Calculated properties

We ran HSE06 on SrPb$_2$O$_2$Cl$_2$ (space group C2/m) (remark: doubtful) and found that its m$_h$* (harmonic average over directions) is 2.447 m_0.
When ordered Al$_{0.75}$In$_{0.25}$P$_{0.25}$As$_{0.25}$Sb$_{0.5}$ (space group Amm2) is calculated with r²SCAN, the m$_h$* (harmonic average over directions) is 0.215 m_0, the Voigt–Reuss–Hill shear modulus is 34.94 GPa, the E$_{Hill}$ is 88.39 GPa, the energy relative to the composition-weighted average of Al$_4$PAsSb$_2$ and In$_4$PAsSb$_2$ in their Amm2 forms is 20.22 meV atom⁻¹, the Poisson's ratio ν$_H$ in the Hill approximation is 0.265 and the Vickers hardness (empirical model) is 5.275 GPa.
We ran N12 on Ba$_2$SrB$_2$O$_6$ (space group C2/m) (remark: doubtful) and found that its m$_h$* (harmonic average over directions) is 2.000 m_0.
We ran r²SCAN on CaMgMo2O8 (space group P422) (remark: doubtful) and found that its m$_h$* (harmonic average over directions) is 1.837 m_0.
When GaSi$_2$GeC$_3$N (space group Pm) is calculated with LDA, the m$_h$* (harmonic average over directions) is 0.591 m_0 and the energy relative to the composition-weighted average of GaSi$_3$C$_3$N and GaGe$_3$C$_3$N in their Pm forms is -13.36 meV atom⁻¹.
When KIBr2 (space group R-3m) is calculated with PBEsol (remark: doubtful), the m$_h$* (harmonic average over directions) is 1.836 m_0.
We ran GLLB-SC on Pb2Sn6Se5S3 (space group Cm) and found that its m$_h$* (harmonic average over directions) is 0.209 m_0.
We ran PBEsol+D3 on CdAt$_2$ (space group R$\bar{3}$m) (remark: doubtful) and found that its m$_h$* (harmonic average over directions) is 0.728 m_0.
When Ca$_2$CdAsSb (space group Cmc2$_1$) is calculated with r²SCAN, the m$_h$* (harmonic average over directions) is 0.424 m_0 and the median energy of optical transitions is 3.477 eV.
We ran r2SCAN+D3(BJ) on ordered Hf$_{0.25}$Zr$_{0.75}$Se$_2$ (space group R$\bar{3}$m) and found that its m$_h$* (harmonic average over directions) is 0.281 m_0.
We ran MVS on K$_2$MgZrSe$_2$S$_2$ (space group P2/m) and found that its m$_h$* (harmonic average over directions) is 0.747 m_0.
When MgZnGaPN4 (space group Pc) is calculated with r²SCAN, the m$_h$* (harmonic average over directions) is 1.315 m_0, the Voigt–Reuss–Hill shear modulus is 99.95 GPa, the E$_{Hill}$ is 253.9 GPa, the energy relative to the composition-weighted average of Mg$_2$GaPN$_4$ and Zn$_2$GaPN$_4$ in their Pmn21 forms is -4.971 meV atom⁻¹, the Poisson's ratio ν$_H$ in the Hill approximation is 0.270 and the longitudinal wave velocity of the polycrystalline aggregate is 8.181 km/s.
We ran HSE06 on NaLi2MoO3F3 (space group R3) (remark: doubtful) and found that its m$_h$* (harmonic average over directions) is 4.353 m_0.
When Al$_2$S$_2$Te (space group I4$_1$md) is calculated with MS0, the m$_h$* (harmonic average over directions) is 1.881 m_0.
When LiCuAlGaSe$_4$ (space group I$\bar{4}$) is calculated with HSE06 (remark: doubtful), the m$_h$* (harmonic average over directions) is 0.540 m_0.
We ran LDA on Sc$_3$AuO$_6$ (space group P$\bar{1}$) and found that its m$_h$* (harmonic average over directions) is 1.668 m_0.